First-principles data

With rev-vdW-DF2, we obtain for the elementary step tmeda* → CH3N(CH3)CH2CHN(CH3)CH3* + H* on the Co/Si-terminated (110) surface of CoSi2 (tmeda: tetramethylethylenediamine) (remark: not checked against measurements) a reaction energy E_rxn, non-interacting separate adsorbates of -0.32 eV.

With LAK on r²SCAN geometries, we obtain for an O atom (bonded to 2 In and 1 Zn; 3.57 Å from the defect) at an O vacancy holding two H (charge +2; as one H on metal and a hydroxyl; the missing O was bonded to 2 In and 1 Ga; nearest metals Ga at 1.7 Å, In at 2.3 Å, In at 2.9 Å, In at 3.3 Å and Zn at 3.4 Å) in amorphous oxide with a metal composition of In:Ga:Zn = 3:1:1 (remark: such values missed their lab check; a learned potential made the glass; includes a lasting rearrangement of the glass) a ¹⁷O QCC (C_Q) of 5.14 MHz.

Calculations on Cl on C's site next to Ti on Si's site in 4H-SiC (P63mc) (4H polytype, charge +2, spin 1/2, on the quasi-cubic site of C and the quasi-cubic site of Si, about Cs symmetry, nucleus: Ti with 4 C at 1.96 to 2.34 Å, 1 Cl at 2.42 Å and 1 Si at 2.62 Å, part of the defect and with the most spin) with r²SCAN on HSE06 geometries (remark: transition-metal guests' couplings missed their lab check; much of the isotropic part may be the PAW potential's error; the orbital term is left out, and may be large; in a test radical the isotropic part was over 25% off the all-electron value) yield a ⁴⁷Ti isotropic hyperfine coupling constant of 21.2 MHz.

Calculations on P42/nmc tetragonal ZrO2 containing 3.12% silicon and 3.12% titanium on the metal sites (zero stress, one Zr30SiTiO64 special quasirandom structure (SQS)) with r²SCAN+rVV10 yield an ECN(O) of 3.1 and a mean bond length around O of 2.104 angstrom.

With r²SCAN on HSE06 geometries, we obtain for Al on Y's site next to Zr on Y's site in cubic Y2O3 (Ia-3) (charge 0, spin 1/2, on the Y site with 6 O at a mean 2.28 Å and the Y site with 6 O at a mean 2.28 Å, about C1 symmetry, nucleus: Zr with 6 O at 2.01 to 2.23 Å, part of the defect, 6.01 Å from the atom with the most spin) (remark: hardly checked against measurements for such a metal; the isotropic part lacks core polarization; in a test radical the isotropic part was over 25% off the all-electron value) a ⁹¹Zr dipolar hyperfine term T (A∥ = a_iso + 2T) of -0.03 MHz.

Calculations on solid Sr(C14H23)2(thf) (C14H23 has SMILES CC(C)c1cc(C(C)C)c(C(C)C)[cH-]1) (C2/c molecular crystal with 2 formula units in the primitive unit cell) with rev-vdW-DF2 (remark: this method missed its lab check on differences between like compounds; probably too high, as the crystal has no thermal expansion or disorder) yield a S_gas − S_solid at 298 K and 1 bar of 286 J/(mol K).

With r²SCAN ΔSCF on r²SCAN+rVV10 geometries, we obtain for a Cl atom (in Cl2HSi; bonded to Si; one of 2 alike) of reacted SiHCl3 (split into Cl2HSi (on O) and Cl (on Al)) on amorphous Al2O3 surface at a coverage of 7.2 F atoms per nm² (coverage = 0.90/nm2) (remark: not checked against measurements; one small patch, and a learned potential made the glass; the surface is metastable, as it has a lower form; other products may be lower) a Cl 2p3/2 XPS chemical shift referenced to the Cl atom bonded to Si in the free SiHCl3 molecule of -0.47 eV, an initial-state component of the Cl 2p3/2 binding energy shift with respect to Cl bound to Si in gaseous SiHCl3 of 0.40 eV and a final-state contribution to the Cl 2p3/2 core-level shift relative to Cl bonded to Si in gas-phase SiHCl3 of -0.87 eV.

Calculations on an O atom (bonded to 1 In and 2 Ga; 3.10 Å from the defect) at interstitial H (charge -1; as a hydroxyl; nearest metals Ga at 2.2 Å, Ga at 2.4 Å, In at 2.7 Å, In at 3.0 Å and Ga at 3.2 Å) in amorphous In-Ga-O with In:Ga = 1:5 with LAK on r²SCAN geometries (remark: such values missed their lab check; a learned potential made the glass; metals trap two of the electrons, and in HSE06 such forms are almost never as stable as charge +1; includes a lasting rearrangement of the glass) yield a ¹⁷O QCC (C_Q) of 5.52 MHz.

Calculations on Ba-deficient perovskite BaZrO3 with 1 Ba-site vacancy and 2 Ba-site Nd per 8 f.u. (energetically preferred among the configurations studied, mechanically free, space group No. 25 (Pmm2)) with r²SCAN+rVV10 (remark: not checked against measurements; 4f levels left out) yield an O-projected weight of the valence band edge of 0.97, a normalised weight w_Zr at the conduction band edge of 0.83, a normalised weight w_O at the conduction band edge of 0.09 and a normalised weight w_Ba at the conduction band edge of 0.05.

With HISS + transition-state theory with a kT/h prefactor, we obtain for model 3 of the (Si2O)≡Si• dangling bond near the Si(001)/SiO2 interface (0.7 Å into the Si from interface 2, total charge -1, reaction: Si-H + H in a bond of the channel → bare Si + H2) (remark: one path at one site in one model; the bonds that change differ from those named; more than one step, with one saddle converged; the same calculation in HSE06 missed its lab check) a log10(k_forward [s⁻¹]), ZPE included, at 125 °C of -0.8 and a log10(k_forward [s⁻¹]), ZPE included, at 400 °C of 5.1.

Calculations on a single Cu adatom on monolayer h-BN under 1.5% of biaxial tension with DFT (PBEsol) (remark: the same calculation in r2SCAN+rVV10 missed its lab check on metal adatoms) yield an adsorption energy referenced to the isolated gas-phase atom (negative if bound) of -0.517 eV.

Calculations on an ordered alloy with Ni on 1 of 16 W sites in W (Im-3m) (neutral W15Ni cell of symmetry Pm-3m, in tension along [100], other stresses relaxed) with RPBE (remark: not checked against measurements; earlier instabilities weren't tested) yield an ideal tensile strength (first maximum of the true stress) of 22.0 GPa, a critical engineering strain εc at peak tensile stress of 12.5 % and a change in ideal tensile strength relative to the pure host of -19.8 %.

Calculations on a Zn atom (bonded to 4 O at 1.90 to 2.12 Å; 4.5 Å from the defect's centre; 3.6 Å into the amorphous In3GaZn2O8 from the interface) at an O vacancy (charge 0; 1.1 Å into the amorphous In3GaZn2O8 from the interface) in a stack of amorphous Al2O3/amorphous In3GaZn2O8 heterostructure with HSE06 hybrid DFT (remark: one small model of the interface; includes a wider rearrangement of the stack; atoms move off their sites) yield an IAO atomic charge of zinc in the electronic ground state of 1.51 e.

Calculations on monoclinic Hf0.5Zr0.5O2 (P21/c) alloyed with Si and Ce at 3.12% and 3.12% of the metal sites, respectively (zero stress, one Hf15Zr15SiCeO64 special quasirandom structure (SQS)) with r²SCAN+rVV10 (remark: not checked against measurements) yield a polycrystalline bulk modulus in the Hill approximation of 213 GPa and a Hill average of the shear modulus, μH of 89 GPa.

Calculations on the gas-phase ligand exchange Sn(N(CH3)2)4 + BH3 → SnH(N(CH3)2)3 + BH2N(CH3)2 with transition-state theory with Eckart tunneling on PBE0-D3(BJ)//ωB97X-D3(BJ) (remark: not checked against measurements; in ωB97M-V at 300 °C it's limited by collisions, so only an upper bound; overstated, as the saddle lies below the reactants) yield a log10 k_HPL at 100 °C (k in cm³/molecule/s) of -9.2, a log10 k_HPL at 200 °C (k in cm³/molecule/s) of -9.2, a log10 k_HPL at 300 °C (k in cm³/molecule/s) of -9.1 and a log10 k_HPL at 400 °C (k in cm³/molecule/s) of -9.1.

Calculations on the recoil ejection of SiH from the surface of H:Si0.5Ge0.5(100)-2×1 with one terminal H on each of the two atoms of every dimer (kick along the outward normal to the group SiH as a whole, which has 2 Si-Ge and 1 Si-Si bonds to the surface and whose Si lies 1.50 Å below the highest atom, 1.22 nm² cell at 0 K) with r2SCAN meta-GGA (remark: on a coarse k-mesh that may miss the band edges) yield a theoretical Eg (slab, before recoil) of 1.71 eV.